First-principles data

## RbHf2AsS3 in Pm
GGA-PBE results
volume: 28.5 Å³/atom